DFT-PBEsol predicts that the band of the O-H stretch of hydrogen-bonded OH bonded to Si (one mode per cell) at the reacting site before the step O-H* + O-Hf(OMe)3* → (O)2Hf(OMe)2* + MeOH (earlier: Hf(OMe)4 monomer binds at O-H and loses OMe as MeOH) on amorphous SiO2 with 4.1 OH per nm² (1.5 nm² cell) (remark: not checked against measurements; one small patch, and a learned potential made the glass) has an IR intensity per cell from the dynamic dipole normal to the surface of 2.6 km/mol. DFT (r2SCAN) predicts that a Cr-on-B substitution (Cr_B) in c-boron nitride (net spin 4 μB at charge -1 and 5 μB at charge -2) has a generalised configuration coordinate offset ΔQ between the -1 and -2 charge states of 0.44 amu^½ Å and a largest single-atom relaxation between charge states -1 and -2 of 0.07 Å. DFT (r2SCAN) predicts that the recoil ejection of ZrF from the surface of monoclinic ZrO₂(1̄11), starting from the bare surface, with 2 F put in place of O at 6.8 per nm² (kick along the outward normal to the group ZrF as a whole with ligands that it shared with its neighbours, which has 4 Zr-O, 3 Zr-F and 1 F-Zr bonds to the surface and whose Zr lies 2.95 Å below the highest atom, 1.33 nm² cell at 0 K) (remark: not checked against measurements) has an unrelaxed binding energy of ZrF (cost of removal as a neutral unit, all atoms fixed) of 19.90 eV. DFT-PBEsol gives the Ru monomer at an A step (square microfacet) on Ru(0001), with Co at every third edge site (remark: the same calculation in r2SCAN+rVV10 missed its lab check on barriers; functionals disagree on its spin; the added element's arrangement is assumed) a terrace hopping barrier, upper terrace of 0.692 eV, an interlayer hopping barrier Ea, upper step edge → lower terrace of 1.007 eV, a step-edge (Ehrlich–Schwoebel) barrier for interlayer hopping, descent saddle minus terrace saddle of 0.496 eV and an Ehrlich–Schwoebel barrier for exchange (step-descent saddle energy minus terrace saddle energy) of 0.167 eV.